First-principles data

PBEsol + Boltzmann transport with a constant mean free path gives barium palladium silicide (BaPdSi3) (I4mm) (structure optimized with r2SCAN) (remark: not checked against measurements) a transverse Lorentz-force magnetoresistance Δρ/ρ (mean over three axes, B × MFP = 100 T nm) of 1.3 %, a transverse Lorentz-force magnetoresistance Δρ/ρ (mean over three axes, B × MFP = 1000 T nm) of 37 %, a longitudinal orbital magnetoresistance Δρ/ρ at Bℓ = 100 T nm, averaged over three axes of 0.67 % and a longitudinal orbital magnetoresistance Δρ/ρ at Bℓ = 1000 T nm, averaged over three axes of 15 %. HSE06 + Boltzmann transport with a constant mean free path predicts that Th3P4-type La3Se4 (structure optimized with r2SCAN) (remark: not checked against measurements; without dispersion, so weakly bound layers or chains may lie too far apart) has a transverse Lorentz-force magnetoresistance Δρ/ρ (mean over three axes, B × MFP = 100 T nm) of 0.72 %, a transverse Lorentz-force magnetoresistance Δρ/ρ (mean over three axes, B × MFP = 1000 T nm) of 17 %, a longitudinal orbital magnetoresistance Δρ/ρ at Bℓ = 100 T nm, averaged over three axes of 0.41 % and a longitudinal orbital magnetoresistance Δρ/ρ at Bℓ = 1000 T nm, averaged over three axes of 8.0 %.